Computed values

1. cyclo[C(C)CCHC(CC)CHCH] adsorbed on Ru(0001) precovered with 9.8 O per nm², 1.02 nm² cell: optB88-vdW//rev-vdW-DF2 (remark: the same calculation in rev-vdW-DF2 missed its lab check on clean surfaces; the layer rearranges into a higher form than its reference, and a lower one may exist) formation energy with CH<sub>4</sub>(g) and H<sub>2</sub>(g) as reference states 13.75 eV, change in adsorption energy relative to the clean surface (positive = weaker binding) 3.43 eV
2. amorphous SiO2 with 4.1 OH per nm², band of the bend of OH bonded to Si (mixed with the motion of the slab's own bonds; Si-O stretch of OH bonded to Si; one mode per cell) at the reacting site after the step O-H* + SiH2I2 → O-SiH2I* + HI, 1.5 nm² cell: DFT-PBEsol (remark: not checked against measurements; one small patch, and a learned potential made the glass; the product may have lower forms) IR band intensity per simulation cell (electric field along the surface normal) 0.5 km/mol